First-principles data

Si in Fd$\bar{3}$m, ordered Sn-for-Si substitution (1 per 16 Si sites), cell formula Si$_{15}$Sn, SG F$\bar{4}$3m, charge 0, shear plane (111), shear direction [11$\bar{2}$], other σ$_{ij}$ = 0 | RPBE | shear component of the Cauchy stress at an imposed shear strain of 1.4% 0.70 GPa | shear component of the Cauchy stress at an imposed shear strain of 3.5% 1.69 GPa | shear component of the Cauchy stress at an imposed shear strain of 7% 3.19 GPa | shear component of the Cauchy stress at an imposed shear strain of 10.5% 4.39 GPa | shear component of the Cauchy stress at an imposed shear strain of 14% 5.34 GPa | shear component of the Cauchy stress at an imposed shear strain of 17.5% 5.97 GPa
AlN in P6$_{3}$mc, ordered C-for-Al substitution (1 per 8 Al sites), B4 parent lattice, cell formula Al$_{7}$CN$_{8}$, cell symmetry P3m1, total charge 0, shear plane (10$\bar{1}$0), shear direction [$\bar{1}$2$\bar{1}$0], all other stresses zero | RPBE | shear component of the Cauchy stress at an imposed shear strain of 1.4% 1.48 GPa | shear component of the Cauchy stress at an imposed shear strain of 3.5% 3.70 GPa | shear component of the Cauchy stress at an imposed shear strain of 7% 7.29 GPa | shear component of the Cauchy stress at an imposed shear strain of 10.5% 10.6 GPa | shear component of the Cauchy stress at an imposed shear strain of 14% 13.5 GPa | shear component of the Cauchy stress at an imposed shear strain of 17.5% 15.8 GPa